Simulation summary

[RPBE on PBEsol geometries] Ir in Fm-3m, #225, ruthenium replacing iridium at the 60-degree (1/2)⟨110⟩ dislocation, b = 1/2⟨110⟩, line direction ⟨110⟩, slip plane (111), defect spacing of 8.1 Å along the line (remark: the same calculation in r2SCAN missed its lab check in other metals): binding energy to the dislocation (positive = attractive) = 0.07 eV
[transition-state theory on HSE06-D3(BJ)//r2SCAN+rVV10] Si0.5Ge0.5(001)-(2×1) at the Si in-plane lattice parameter (ε = −2.0%), otherwise clean, reaction SiH2Cl* → SiHCl* + H* (decomposition of an adsorbed fragment; the group's H moves to a surface Si atom that is two bonds from its site, and its Si atom bonds to a surface Ge atom that is two bonds from its site) at the two atoms of one dimer (Si-SiH2Cl and Si-Cl), 2.36 nm² simulation cell (remark: r2SCAN+rVV10 missed its lab check on barriers; a state with two lone dangling bonds may have a lower, spin-polarized form; one random arrangement of the alloy; the saddle may be that of another motion): log10 of the rate coefficient for crossing the barrier, in s⁻¹, at 400 °C = 6.2, log10 of the rate coefficient for crossing the barrier, in s⁻¹, at 600 °C = 7.6, log10 of the rate coefficient for crossing the barrier, in s⁻¹, at 800 °C = 8.5, log10 of the rate coefficient for crossing the barrier, in s⁻¹, at 1000 °C = 9.1
[r2SCAN meta-GGA] TiN in Fm-3m, #225, neutral V_Ti (remark: not checked against measurements): formation energy with μ_Ti = E_bulk(Ti) = 3.11 eV
[ωB97M-V//ωB97X-D3(BJ)] F⁻ formation from gaseous WSF3 by electron-induced ion-pair dissociation, leaving WSF2⁺ (remark: not checked against measurements): thermodynamic energy threshold E_thr at 0 K = 10.33 eV
[optB88-vdW//PBE0-D3(BJ)] gas-phase reaction Al(iPr-amd)Cl2 → AlHCl2 + CH3CH(CH3)NC(CH3)NC(CH3)CH3, iPr-amd: N,N'-diisopropylacetamidinate (remark: the same calculation in ωB97M-V missed its lab check on main-group barriers; the saddle lies below the separated products; a bond opens before this saddle, over an unknown barrier): single-step activation enthalpy at 298 K = 159.1 kJ/mol
[ωB97M-V/SMD//B3LYP-D4] HO2⁻-induced Si–O scission in Si(OH)3-OSi(OH)3 (a cluster mimicking SiO2) in aqueous medium via a pathway that preserves the reagent's O–O bond, 3 extra explicit H2O, [etchant] = 1 M, associative pathway (remark: this method missed its lab check): ΔG‡ component at 25 °C from the electronic energy in vacuum = 52.8 kJ/mol, implicit solvation contribution to the free energy barrier at 25 °C = 1.5 kJ/mol, ZPE contribution to ΔG‡ at 25 °C = 1.0 kJ/mol, thermal enthalpy component of the free energy barrier at 25 °C = -2.7 kJ/mol, entropy term (-TΔS) of the free energy barrier at 25 °C = 6.1 kJ/mol
[r2SCAN meta-GGA] amorphous Ga-Zn oxide (Ga:Zn = 1:2), O atom (bonded to 2 Ga and 2 Zn; to 2 Ga and 1 Zn without the defect; 3.44 Å from the defect) at interstitial H (charge -1; as a hydroxyl; nearest metals Zn at 2.3 Å, Zn at 2.4 Å, Ga at 2.6 Å, Ga at 2.6 Å and Ga at 2.9 Å) (remark: such values missed their lab check; a learned potential made the glass; metals trap two of the electrons, and in HSE06 such forms are almost never as stable as charge +1): nuclear quadrupole coupling constant C_Q of ¹⁷O = 3.50 MHz, electric field gradient asymmetry parameter = 0.39
[r2SCAN with spin–orbit coupling + Boltzmann transport with a constant mean free path] ScRhSi in Pnma, #62, r2SCAN-relaxed structure, b < a < c (remark: the same calculation in r2SCAN missed its lab check; the mean Hall coefficient's sign depends on the scattering that is assumed): normal Hall coefficient at 295 K (low field along a, negative for n-type conduction) = 2.53 ×10⁻¹⁰ m³/C, ordinary Hall effect (OHE) coefficient in a weak b-axis magnetic field at 295 K (negative for electrons) = 1.89 ×10⁻¹⁰ m³/C, ordinary part of the weak-field Hall coefficient at 295 K for H//c (RH < 0 if electron-like) = -6.32 ×10⁻¹⁰ m³/C, direction-averaged initial slope dρ_H/dB of the ordinary Hall resistivity at 295 K (negative if electron-like) = -0.634 ×10⁻¹⁰ m³/C
[r2SCAN+rVV10] octafluorocyclobutane adsorbed on fluorinated α-Al2O3(0001), with 15.3 bridging F per nm², coverage 0.73 × 10¹⁴ cm⁻², molecular state: slab deformation energy = 0.00 eV, ΔE_def of the adsorbate = 0.00 eV, interaction energy of the deformed adsorbate and surface = -0.33 eV, nonlocal correlation contribution to the adsorption energy (dispersion) = -0.25 eV
[transition-state theory on rev-vdW-DF2//r2SCAN+rVV10] clean W(110) surface, reaction [C5H14NSi]* + SiH2I2 → I* + [C5H14NSi]SiH2I* at a full inhibitor layer of (dimethylamino)trimethylsilane (bound by SiMe3(NMe2) → SiC5H14N* + ½ H2; 2.0 per nm²), supercell area 1.48 nm², p_gas = 10 Pa (remark: not checked against measurements; a product has no bond to the surface, and might desorb; other bonds change too; with estimated vibrations): log10(k_−1/s⁻¹) for the reverse step at 400 °C = -3.4
[one-shot HSE06 on r2SCAN+rVV10 orbitals and geometries] free-standing (001)-cut membrane of rutile-structured TiO2 (P42/mnm) comprising 10 cationic layers, in-plane lattice constants optimized, areas taken before relaxation, unpassivated (remark: this method missed its lab check; the k-mesh can miss a band edge): ionisation energy I from bulk Ev (mean of top and bottom faces) = 6.66 eV
[r2SCAN meta-GGA] polar o-Hf0.5Zr0.5O2 co-doped with cation-site Gd (6.25%) and anion-site F (3.12%), zero stress, single Hf15Zr15Gd2O62F2 SQS, single domain, axis 1 ∥ long axis, axis 3 ∥ P (fluorite reference) (remark: not checked against measurements): elastic tensor component C44 = 87 GPa, elastic tensor component C55 = 82 GPa, elastic tensor component C66 = 119 GPa
[rev-vdW-DF2] a 5-atom Fe cluster on graphene, lowest form found, unreacted with the surface (remark: the same calculation in r2SCAN+rVV10 missed its lab check): Eb/n relative to isolated adatoms (positive = attractive) = 1.78 eV, detachment energy of one atom to an isolated adatom = 2.32 eV, per-atom energy with the bulk metal as zero = 2.38 eV, cohesive energy per atom of the adsorbed cluster, including its bonding to the surface, vs. free atoms (positive = bound) = 2.65 eV, fragmentation energy into adsorbed clusters of 3 and 2 atoms = 3.09 eV
[HSE06 on r2SCAN+rVV10 geometries] C-doped monoclinic HfO2 (P21/c) with 3.12% of cation sites substituted, fully relaxed, single Hf31CO64 SQS (remark: not checked against measurements): calculated VBM–CBM gap (counting any defect levels) = 5.6 eV
[transition-state theory on ωB97M-V//PBE0-D3(BJ)] gas-phase reaction Si(OiPr)4 + NH3 → Si(NH2)(OiPr)3 + iPrOH (remark: not checked against measurements; the barrier from the reactants' complex may be much higher): base-10 logarithm of the per-molecule reaction rate in s⁻¹ at 200 °C and p(co-reactant) = 100 Pa = -12.0, base-10 logarithm of the per-molecule reaction rate in s⁻¹ at 300 °C and p(co-reactant) = 100 Pa = -9.6, base-10 logarithm of the per-molecule reaction rate in s⁻¹ at 400 °C and p(co-reactant) = 100 Pa = -7.8
[HSE06 hybrid DFT] ZrSiO4 in I41/amd, #141, interstitial magnesium (Mg_i) diffusion, path: the lowest for long-range travel along one line, charge +2 (remark: not checked against measurements): migration energy = 0.31 eV, activation volume for migration (positive when the barrier increases with pressure) = 1.5 Å3, strain derivative of the migration barrier for biaxial strain in the (001) plane (tensile positive) = -54 meV/%, change in migration barrier per unit tensile strain, uniaxial stress along [100] = -26 meV/%
[ωB97X-D3(BJ)] gaseous AuCl(PMe3), name: chloro(trimethylphosphine)gold: Hirshfeld charge of the gold atom = 0.10 e, Hirshfeld charge of the chlorine atom = -0.42 e, Hirshfeld charge on the trimethylphosphine ligand = 0.31 e
[r2SCAN+rVV10] Si32C16O48H32 model of organosilicate glass (SiCOH) in which one bridge in four is CH2, one HF molecule, at the minimum-energy site of one simulation cell, centre 2.38 Å from the closest atom of the guest-free glass, closest contact H···O = 1.61 Å (remark: not checked against measurements; the glass is a bond-switching model): solution energy (relative to the free gas, negative if bound) = -0.59 eV, change in zero-point energy on dissolution = 0.08 eV
[r2SCAN+rVV10//rev-vdW-DF2] *CCCHCHO → *CHCHCC + *O over Cu(111) (remark: not checked against measurements): reaction energy with each species adsorbed separately = 0.67 eV
[scalar-relativistic ωB97M-V] isolated neutral Zr–Nb atom pair, ΔE = E_pair − ΣE_atom, lowest electronic state identified (remark: not checked against measurements): E_int at R = 0.7 Å = 804.9 eV, E_int at R = 0.8 Å = 498.2 eV, E_int at R = 0.9 Å = 308.0 eV, E_int at R = 1 Å = 190.5 eV, E_int at R = 1.1 Å = 117.3 eV, E_int at R = 1.2 Å = 71.87 eV
[HISS] chlorine-on-oxygen substitutional defect in amorphous indium-gallium-zinc oxide (In:Ga:Zn molar ratio of 2:2:1), site-averaged, EF at the CBM, relative to ½Cl2 and ½O2 (remark: a learned potential made the glass; not checked against measurements): E_f (q = +1) = 2.45 eV
[PBEsol on r2SCAN geometries] a-SiOₓ with x = 1.75 and one extra Zn atom, q = +2 e, Fermi level in mid-gap, arithmetic mean over the global-minimum sites of the cells (remark: not checked against measurements; the glass is a bond-switching model): dissolution energy relative to bulk Zn = 4.14 eV, solution energy relative to a free zinc atom = 2.56 eV
[rev-vdW-DF2//r2SCAN+rVV10] Nb(110) with 0.8 Cl/nm² on the terrace, etch step *Nb + *Cl → NbCl(g) (the Nb is an adatom, and takes Cl from the terrace), in-plane supercell area: 1.23 nm2 (remark: not checked against measurements; its electronic state is in doubt; the open-shell product is less sure): reaction energy including product desorption = 6.03 eV, E_des of the gaseous product = 5.84 eV
[ωB97X-D3(BJ)] bimolecular gas-phase addition step H2 + RuO4 → RuO2(OH)2: activation entropy ΔS‡ at 298 K and 1 bar for the singlet pathway from isolated reactants = -110.5 J/(mol K), zero-point energy correction to the activation enthalpy from separated reactants (singlet pathway) = 9.0 kJ/mol